With VASP (PBE-TS), we obtain for ATO-type SiO2 at 370 K and 4 bar (20% Xe in Kr, emptied to 0.02 bar) a working capacity ΔN of 0.664 mmol/g.